Simulation summary

At the EAM (force field) level, Co7Cu (Imm2) shows a volume of 11.2 Å³ per atom.

According to PET-OMAD-S+D3(BJ) (machine-learned potential), Al2SnIBr5 (P1) has a volume of 30.2 Å³ per atom.

At the DFT-r2SCAN level, Pb2CdSe2Te (P-3m1) shows a volume of 28.8 Å³ per atom.

At the DFT-r2SCAN level, FrNa2SbS4 (I-42m) shows a volume of 30.9 Å³ per atom.